DFT results

Zr3TaC4 (R-3m), neutral missing Zr atom (v_Zr) (site 1 of 2), 32-atom cell
functional: r2SCAN
average DOS within approximately ±0.4 eV of the Fermi level: 0.229 states/eV per atom

Tl4InGa3Se8 (P-42m)
functional: PBEsol
electron effective mass: 0.36 mₑ

TiVO4 (P-421m), (100) facet, 4.6 Å film
functional: PBE
mean nearest-neighbor separation: 1.809 Å
film thickness (nucleus to nucleus): 4.285 Å
separation of the closest pair of atoms: 1.784 Å

HfZrTiSe6 (P312)
functional: PBE+D3(BJ)
unit cell dimension a: 6.321 Å
c-axis lattice parameter: 5.969 Å
D_calc: 6.362 g/cm³
mean nearest-neighbor separation: 2.597 Å
mean interlayer spacing ⟨d⟩: 5.969 Å

NaAlSi (P4/nmm), neutral interstitial H atom (H_i), under +0.75% of biaxial strain in the (001) plane, 24-atom cell, from the pure elements
functional: SCAN
remark: doubtful: it includes the strain energy of another functional's geometry
defect formation enthalpy ΔH_f: 0.44 eV

LaYAl6 (P-6m2), neutral Al interstitial, 48-atom cell
functional: RPBE
average DOS within approximately ±0.4 eV of the Fermi level: 0.309 states/eV per atom

Al5GaSb6 (Cm), (010) facet, 13.2 Å film
functional: PBE
mean nearest-neighbor separation: 2.686 Å
film thickness (nucleus to nucleus): 11.59 Å
separation of the closest pair of atoms: 2.666 Å

SnSSe (C2/m)
functional: PBE+D3(BJ)
atomic volume: 24.1 Å³/atom

CsKAgInCl6 (F-43m)
functional: r2SCAN
atomic volume: 28.5 Å³/atom

Al5P3Sb2 (I-4m2), (100) facet, 8.1 Å film
functional: PET-OMat-S+D3(BJ) (machine-learned potential)
surface energy σ: 0.88 J/m2

TaNbN2 (Imm2), (100) facet, 5.9 Å film
functional: PBEsol
vacuum work function: 4.26 eV

ZrSiN2F2, (010) film, about 7 Å thick (on the ordered crystal's own axes), with Br for the outermost F
functional: PW91
E_vac − E_CBM: 3.02 eV

NbSSe (P63mc), two-dimensional (2D) nanosheet, 1 layer
functional: LDA
average DOS within approximately ±0.2 eV of the Fermi level: 0.906 states/eV per atom

TaW (Pm-3m)
functional: rev-vdW-DF2
atomic volume: 16.7 Å³/atom

α-MoSi2, (001) facet, 15.6 Å film
functional: PBE
remark: doubtful: it includes the strain energy of another functional's geometry
surface energy σ: 2.41 J/m2

rhombohedral SbI3, Zn-for-Sb substitution (Zn_Sb), 1 in 8
functional: LDA
remark: doubtful: it includes the strain energy of another functional's geometry
energy of substitution: 0.48 eV